First-principles data

At the LDA level, the O4SiZn2 (100) surface in I-42m, no. 121 (d_slab = 11.8 Å) shows a CBM depth below vacuum of 5.7 eV. At the HSE03 level, the MgSe3Zn2 (100) surface in I-4m2, no. 119 (d_slab = 8.1 Å) shows a CBM depth below vacuum of 3.5 eV. According to GGA-PBEsol, a sheet of WSTe has a CBM depth below vacuum of 3.7 eV. At the LDA level, the CaFHO (100) surface in Pmn21, no. 31 (d_slab = 10.6 Å) shows a CBM depth below vacuum of 1.7 eV.